We ran HSE06 on r2SCAN+rVV10 geometries on a free-standing (100) film of 6 cation layers cut from monoclinic (P21/c) HfO2 (with 2 H2O taken up on each face per 27 Å² cell) (remark: not checked against measurements; sensitive to the arrangement of H; the k-mesh can miss a band edge) and found that its depth of the bulk conduction band minimum below the mean vacuum level of the two faces is 2.28 eV.
When a Pca2_1 Hf₀.₅Zr₀.₅O₂ (011) slab in vacuum (8 cation layers) (polarization along the c axis, alternating Hf/Zr layers, coverage of 1 HF per 37 Å² on each surface) is calculated with r2SCAN+rVV10 (remark: not checked against measurements; it may have no barrier to the lower form; sensitive to the arrangement of H; only metastable; the k-mesh can miss a band edge), the electron affinity from the bulk CBM at the positive polar surface is 2.44 eV and the electron affinity χ of the negatively poled surface, referenced to the bulk conduction band minimum is 4.38 eV.
When a Pca2_1 ZrO₂ (011) slab in vacuum (8 cation layers) (polar axis c, in-plane lattice relaxed, with areas as cut, with 1 × (OH⁻ added on the positive face and H⁺ added on the negative face) per 38 Å² cell) is calculated with one-shot HSE06 on r2SCAN+rVV10 orbitals and geometries (remark: not checked against measurements; sensitive to the arrangement of H; the k-mesh can miss a band edge), the electron affinity from the bulk CBM at the positive polar surface is 2.29 eV and the electron affinity χ of the negatively poled surface, referenced to the bulk conduction band minimum is 1.44 eV.